{"formula": "(0001)-oriented wurtzite-type AlN between N-terminated MoN(0001) electrodes at zero bias", "case": "ferroelectric thickness 8 cation layers, mismatch strain applied to NiAs-type MoN, abrupt junctions, one domain, layer 1 next to the electrode that P points away from", "xc": "r2SCAN+rVV10", "remark": "not checked against measurements; an electrode reconstructed", "LDOS at EF (cation plane 1) [per eV per cation]": 0.0022, "LDOS at EF (cation plane 2) [per eV per cation]": 0.00022, "LDOS at EF (cation plane 3) [per eV per cation]": 2e-05, "LDOS at EF (cation plane 4) [per eV per cation]": 1.4e-05, "LDOS at EF (cation plane 5) [per eV per cation]": 6.7e-05, "LDOS at EF (cation plane 6) [per eV per cation]": 0.00043}
{"formula": "tetragonal P4mm KNbO₃(001) ferroelectric capacitor with Pt(001) electrodes under short-circuit boundary conditions", "case": "17 cation planes thick, ending in NbO2, fcc Pt strained to fit the film, abrupt single-domain model, planes counted from the interface that the polarization points away from", "xc": "r2SCAN+rVV10", "remark": "not checked against measurements", "LDOS at EF (cation plane 1) [per eV per cation]": 0.20, "LDOS at EF (cation plane 2) [per eV per cation]": 0.0068, "LDOS at EF (cation plane 3) [per eV per cation]": 0.017, "LDOS at EF (cation plane 4) [per eV per cation]": 0.00024, "LDOS at EF (cation plane 5) [per eV per cation]": 0.0049, "LDOS at EF (cation plane 6) [per eV per cation]": 0.00014}
{"formula": "tetragonal-phase (P4mm) BaTiO₃(001) with IrO₂-terminated SrIrO₃(001) top and bottom contacts shorted together", "case": "17 cation planes thick, ending in BaO, cubic perovskite SrIrO3 strained to fit the film, abrupt single-domain model, planes counted from the interface that the polarization points away from", "xc": "r2SCAN+rVV10", "remark": "not checked against measurements", "LDOS at EF (cation plane 1) [per eV per cation]": 0.024, "LDOS at EF (cation plane 2) [per eV per cation]": 0.014, "LDOS at EF (cation plane 3) [per eV per cation]": 0.0012, "LDOS at EF (cation plane 4) [per eV per cation]": 0.00028, "LDOS at EF (cation plane 5) [per eV per cation]": 1e-05, "LDOS at EF (cation plane 6) [per eV per cation]": 1e-05}
{"formula": "a shorted capacitor of wurtzite AlN (0001) between Pt(111) electrodes", "case": "12 cation planes thick, fcc Pt strained to fit the film, abrupt single-domain model, planes counted from the interface that the polarization points away from", "xc": "r2SCAN+rVV10", "remark": "not checked against measurements; an electrode reconstructed", "LDOS at EF (cation plane 1) [per eV per cation]": 0.0068, "LDOS at EF (cation plane 2) [per eV per cation]": 0.0012, "LDOS at EF (cation plane 3) [per eV per cation]": 0.00014, "LDOS at EF (cation plane 4) [per eV per cation]": 1.4e-05, "LDOS at EF (cation plane 5) [per eV per cation]": 1.9e-06, "LDOS at EF (cation plane 6) [per eV per cation]": 7.6e-07}
{"formula": "a shorted capacitor of polar (Pca21) Hf0.5Zr0.5O2 (001) between Ti-ended TiN(111) electrodes", "case": "8 cation planes thick, ordered alloy, rock-salt TiN strained to fit the film, abrupt single-domain model, polarization counted from cubic fluorite, with 1/6 O added for each outermost cation at its top interface, polarized toward the top interface, planes counted from the interface that the polarization points away from", "xc": "r2SCAN+rVV10", "remark": "not checked against measurements", "LDOS at EF (cation plane 1) [per eV per cation]": 0.24, "LDOS at EF (cation plane 2) [per eV per cation]": 0.012, "LDOS at EF (cation plane 3) [per eV per cation]": 0.0017, "LDOS at EF (cation plane 4) [per eV per cation]": 0.00019, "LDOS at EF (cation plane 5) [per eV per cation]": 0.00032, "LDOS at EF (cation plane 6) [per eV per cation]": 0.0049}
{"formula": "shorted parallel-plate capacitor made of (0001)-oriented WZ Zn₀.₆₇Mg₀.₃₃O and (111)-oriented, nitrogen-terminated TiN electrodes", "case": "TiN in the rock-salt structure constrained to the film's in-plane cell, ordered alloy 8 cationic layers thick with minority cations along zigzag chains, one domain, sharp interfaces, polarization directed away from the electrode next to the first layer", "xc": "r2SCAN+rVV10", "remark": "not checked against measurements; the electrode is strained by up to 6.1%; an electrode reconstructed", "LDOS at EF (cation plane 1) [per eV per cation]": 0.0028, "LDOS at EF (cation plane 2) [per eV per cation]": 0.00020, "LDOS at EF (cation plane 3) [per eV per cation]": 3.2e-05, "LDOS at EF (cation plane 4) [per eV per cation]": 6.6e-06, "LDOS at EF (cation plane 5) [per eV per cation]": 9.1e-06, "LDOS at EF (cation plane 6) [per eV per cation]": 6.3e-05}
{"formula": "(111)-oriented polar orthorhombic Hf₀.₅Zr₀.₅O₂ (space group Pca2_1) between short-circuited (0001)-oriented ruthenium electrodes", "case": "6 cation planes thick, ordered alloy, hcp Ru strained to fit the film, abrupt single-domain model, polarization counted from cubic fluorite, polarized from bottom to top, with one added H atom just above cation plane 5 from the bottom (by its place in the cubic fluorite), one per 45 Å², neutral cell, planes counted from the interface that the polarization points away from", "xc": "r2SCAN+rVV10", "remark": "not checked against measurements", "LDOS at EF (cation plane 1) [per eV per cation]": 0.092, "LDOS at EF (cation plane 2) [per eV per cation]": 0.0054, "LDOS at EF (cation plane 3) [per eV per cation]": 0.00028, "LDOS at EF (cation plane 4) [per eV per cation]": 0.00031, "LDOS at EF (cation plane 5) [per eV per cation]": 0.0067, "LDOS at EF (cation plane 6) [per eV per cation]": 0.14}
{"formula": "tetragonal-phase (P4mm) PbZr₀.₅Ti₀.₅O₃(001) with NbO₂-terminated SrNbO₃(001) top and bottom contacts shorted together", "case": "17 cation planes thick, ending in PbO, ordered alloy, cubic perovskite SrNbO3 strained to fit the film, abrupt single-domain model, planes counted from the interface that the polarization points away from", "xc": "r2SCAN+rVV10", "remark": "not checked against measurements", "LDOS at EF (cation plane 1) [per eV per cation]": 0.0060, "LDOS at EF (cation plane 2) [per eV per cation]": 0.066, "LDOS at EF (cation plane 3) [per eV per cation]": 0.0025, "LDOS at EF (cation plane 4) [per eV per cation]": 0.068, "LDOS at EF (cation plane 5) [per eV per cation]": 0.0032, "LDOS at EF (cation plane 6) [per eV per cation]": 0.099}
{"formula": "(0001)-oriented wurtzite GaN between shorted (111)-oriented silver electrodes", "case": "8-cation-layer monodomain film, abrupt interfaces, face-centered cubic silver strained to match, polarization pointing from the first layer to the last", "xc": "r2SCAN+rVV10", "remark": "not checked against measurements", "LDOS at EF (cation plane 1) [per eV per cation]": 0.013, "LDOS at EF (cation plane 2) [per eV per cation]": 0.0030, "LDOS at EF (cation plane 3) [per eV per cation]": 0.00056, "LDOS at EF (cation plane 4) [per eV per cation]": 0.00018, "LDOS at EF (cation plane 5) [per eV per cation]": 0.00054, "LDOS at EF (cation plane 6) [per eV per cation]": 0.0026}
{"formula": "shorted parallel-plate capacitor made of (0001)-oriented WZ Al₀.₇₅Sc₀.₂₅N and (111)-oriented, carbon-terminated TaC electrodes", "case": "TaC in the rock-salt structure constrained to the film's in-plane cell, ordered alloy 8 cationic layers thick with minority cations along zigzag chains, one domain, sharp interfaces, polarization directed away from the electrode next to the first layer", "xc": "r2SCAN+rVV10", "remark": "not checked against measurements", "LDOS at EF (cation plane 1) [per eV per cation]": 0.030, "LDOS at EF (cation plane 2) [per eV per cation]": 0.0013, "LDOS at EF (cation plane 3) [per eV per cation]": 7.5e-05, "LDOS at EF (cation plane 4) [per eV per cation]": 1.3e-05, "LDOS at EF (cation plane 5) [per eV per cation]": 1.9e-05, "LDOS at EF (cation plane 6) [per eV per cation]": 0.00013}
{"formula": "MFM capacitor at 0 V (ferroelectric: Pca21 ZrO₂ (111), both electrodes: Cu (111))", "case": "6 cation planes thick, fcc Cu strained to fit the film, abrupt single-domain model, polarization counted from cubic fluorite, planes counted from the interface that the polarization points away from", "xc": "r2SCAN+rVV10", "remark": "not checked against measurements; the electrode is strained by up to 5.3%", "LDOS at EF (cation plane 1) [per eV per cation]": 0.031, "LDOS at EF (cation plane 2) [per eV per cation]": 0.0018, "LDOS at EF (cation plane 3) [per eV per cation]": 0.00013, "LDOS at EF (cation plane 4) [per eV per cation]": 0.00028, "LDOS at EF (cation plane 5) [per eV per cation]": 0.0042, "LDOS at EF (cation plane 6) [per eV per cation]": 0.079}
{"formula": "(001)-oriented polar orthorhombic Hf₀.₅Zr₀.₅O₂ (space group Pca2_1) between short-circuited (110)-oriented tungsten electrodes", "case": "8 cation planes thick, ordered alloy, bcc W strained to fit the film, abrupt single-domain model, polarization counted from cubic fluorite, with 1/6 O added for each outermost cation at its top interface, polarized away from the top interface, planes counted from the interface that the polarization points away from", "xc": "r2SCAN+rVV10", "remark": "not checked against measurements", "LDOS at EF (cation plane 1) [per eV per cation]": 0.073, "LDOS at EF (cation plane 2) [per eV per cation]": 0.0032, "LDOS at EF (cation plane 3) [per eV per cation]": 0.00022, "LDOS at EF (cation plane 4) [per eV per cation]": 2e-05, "LDOS at EF (cation plane 5) [per eV per cation]": 5.6e-05, "LDOS at EF (cation plane 6) [per eV per cation]": 0.00063}